Formula & Case & Functional & Remark & Band composition (share of the assigned motion) [%] \\
\hline
α-cristobalite SiO$_{2}$(101) surface with 2.4 trimethylsiloxy and 2.4 OH groups per nm² & band of the rock of CH3 bonded to Si (mixed with the antisymmetric Si-C stretch of CH3 bonded to Si; the 3rd highest in wavenumber of 3 such; 2 modes per cell) at the reacting site after the step O-H* + SiMe3(NMe2) → O-SiMe3* + HNMe2, slab model with a cell area of 1.6 nm² & r²SCAN+rVV10 & one of several forms of this termination; the product may have lower forms; less sure, as it couples to atoms that were held & 60 \\